* WTe3Se8 (R-3m): rMS-RPBEl (remark: doubtful: the average over energy may be far from the value at the Fermi level itself, and can even change the other way) D(E) averaged from about 0.4 eV below to about 0.4 eV above EF 0.359 states/eV per atom
* KAuSe (P4/nmm): HLE17 (remark: doubtful) orientationally averaged effective hole mass (harmonic average) 0.559 m0
* LiLu2RuO6 (C2/m): AK13 orientationally averaged effective hole mass (harmonic average) 2.115 m0, maximum site-projected spin moment 2.119 μ_B
* Ga4C2SSe (I-4): r2SCAN bulk elastic modulus 109 GPa